Computed values

Q: What does DFT-PBE give for the Pb_Zr defect in B1 NZr (1 in every 16 substituted) (remark: doubtful: the k-mesh, or the interpolation on it, may be too coarse)?
A: The density of states within about 0.4 eV of the Fermi energy is 0.310 states/eV per atom.

Task: estimate the revPBE result for the (010) facet of ordered Sn0.5Ge0.5O2 in P21/c, #14 (9.3-Å-thick slab).
Answer: calculated E_g (direct) 1.120 eV

Q: What does PW91 give for the (010) facet of AsNbPTa in Imm2, #44 (6.8-Å-thick slab)?
A: The density of states within about 0.2 eV of the Fermi energy is 0.648 states/eV per atom.

Task: estimate the rev-vdW-DF2 result for a two-dimensional crystal of α-Cl3Ti in R-3, #148 (2-layer slab).
Answer: energy of cleavage 0.24 J m-2

Task: estimate the HSE06@PBE result for the (100) facet of Al2InP3 in Imm2, #44 (4.0-Å-thick slab).
Answer: VBM depth below vacuum 6.33 eV

Task: estimate the DFT-r2SCAN result for Al substituting for Si (site 1 of 4) in Co2PtNiSi4 in Pm (6.25% Al).
Answer: cell parameter a 5.181 Å, unit-cell edge length b 3.296 Å, unit cell dimension c 5.885 Å, average distance from the impurity site to the 8 nearest atoms 2.499 Å and volumetric strain based on volume per atom 0.504 %

Q: What does DFT-r2SCAN give for the (101) facet of ordered Na2S0.5Se0.5 in P4/mmm, #123 (7.7-Å-thick slab)?
A: The calculated VBM–CBM gap is 2.80 eV.

Task: estimate the r2SCAN+D3(BJ) result for a two-dimensional crystal of SSeW in P-3m1, #164 (2-layer slab).
Answer: VBM depth below vacuum 4.73 eV